[r2SCAN meta-GGA] Zr-In-Ga compound ZrIn₂Ga (P4/mmm), neutral gallium vacancy, 32-atom host supercell: mean outward NN displacement Δr around the defect = -0.028 Å, largest displacement of a host atom = 0.132 Å
[r2SCAN+D3(BJ)] Zr₃S₄Se₂ (P-3m1), neutral sulfur vacancy (site 1 of 2), 36-atom host supercell: mean outward NN displacement Δr around the defect = 0.082 Å, largest displacement of a host atom = 0.082 Å
[r2SCAN meta-GGA] Cd₅Mg₃S₆Se₂ (Cm), neutral sulfur vacancy (site 3 of 6), 32-atom host supercell: mean outward NN displacement Δr around the defect = -0.217 Å, largest displacement of a host atom = 0.756 Å
[r2SCAN meta-GGA] Ag4GaSn (C2/m), neutral Ag vacancy (next to 7 Ag, 1 Ga and 4 Sn), 24-atom cell: mean outward NN displacement Δr around the defect = -0.056 Å, largest displacement of a host atom = 0.247 Å